{"formula": "manganese chromium oxide Mn4CrO8", "sg": "C2/m, monoclinic", "xc": "r²SCAN+U", "bulk modulus K [GPa]": 102}
{"formula": "lithium actinium iron oxide LiAc3Fe2O9", "sg": "P-3m1, trigonal", "xc": "r²SCAN+U", "calculated electronic band gap E_g with SOC included [eV]": 0.00}
{"formula": "francium thallium sulfide FrTlS", "sg": "Pnma, orthorhombic", "xc": "r²SCAN+rVV10", "effective mass of electrons [m_e]": 0.45}
{"formula": "C15H9BrCrO3", "sg": "P-1", "xc": "r²SCAN+rVV10 shifted to the HSE06 gap", "long-wavelength limit of the optical refractive index n_∞": 1.91, "clamped-ion dielectric permittivity ε(∞)": 3.65, "real part of the complex refractive index at 589 nm": 1.98, "long-wavelength birefringence": 0.208, "birefringence (λ = 589 nm)": 0.251, "Abbe no.": 17}
{"formula": "zirconium manganese phosphide Zr2Mn12P7", "sg": "P-6, hexagonal", "xc": "DFT-r2SCAN", "density of states at the Fermi level [per eV per atom]": 0.36}
{"formula": "Y6Co2Ag intermetallic", "sg": "Immm, orthorhombic", "xc": "DFT-r2SCAN", "mean Bader atomic volume of yttrium [Å³]": 21.7, "mean Bader atomic volume of cobalt [Å³]": 28.0, "mean Bader atomic volume of silver [Å³]": 39.0}
{"formula": "potassium lithium cerium oxide K2Li2CeO4", "sg": "C2/m, monoclinic", "xc": "DFT-r2SCAN", "energy above the hull (EAH) [meV atom⁻¹]": 23, "cohesive energy per atom [eV per atom]": 4.64, "density [g/cm^3]": 3.81}
{"formula": "La2Zn3Sn intermetallic", "sg": "Fmmm, orthorhombic", "xc": "DFT-r2SCAN", "mean Bader atomic volume of lanthanum [Å³]": 24.4, "mean Bader atomic volume of zinc [Å³]": 22.2, "mean Bader atomic volume of tin [Å³]": 32.7}
{"formula": "SrAg10Al2 intermetallic", "sg": "Fmmm, orthorhombic", "xc": "DFT-r2SCAN", "single-crystal elastic constant C11 [GPa]": 139, "single-crystal elastic constant C12 [GPa]": 60.2, "single-crystal elastic constant C13 [GPa]": 57.7, "single-crystal elastic constant C22 [GPa]": 124, "single-crystal elastic constant C23 [GPa]": 80.7, "single-crystal elastic constant C33 [GPa]": 107}
{"formula": "AcIBrF", "sg": "R3m, rhombohedral", "xc": "r²SCAN+rVV10", "mean atomic volume [Å³ per atom]": 31.2}
{"formula": "scandium titanium zinc nitride Sc2TiZnN", "sg": "P4/mmm, tetragonal", "xc": "DFT-r2SCAN", "calculated energy band gap [eV]": 0.00}
{"formula": "lead actinium copper fluoride PbAcCu2F8", "sg": "I-4, tetragonal", "xc": "r²SCAN+U", "total DOS at the Fermi energy calculated with SOC [per eV per atom]": 0.85}
{"formula": "BaSr2Y2Cu2PtO10", "sg": "Cm", "xc": "DFT-HSE06", "maximum absolute local magnetic moment on Cu (atomic-sphere integration) [Bohr magnetons]": 0.70}
{"formula": "LaYZnGa", "sg": "F-43m", "xc": "DFT-r2SCAN", "interband part of Im ε(ω) at a photon energy of 3 eV": 12, "interband part of Im ε(ω) at a photon energy of 5 eV": 5.9}
{"formula": "TmMgSn intermetallic", "sg": "I4/mmm, tetragonal", "xc": "DFT-r2SCAN", "total DOS at the Fermi energy calculated with SOC [per eV per atom]": 0.30}
{"formula": "MgTi2O5", "sg": "C2/c", "xc": "r²SCAN shifted to the HSE06 gap", "refractive index for 589 nm light polarised parallel to the b-axis": 2.20, "refractive index at 589 nm for light polarized nearly perpendicular to the ab plane": 2.22, "refractive index at 589 nm for light polarized at 10° to a": 2.31, "expt.": "MgTi2O5 (Cmcm): refractive index = 2.11 (at 589 nm, least principal value)"}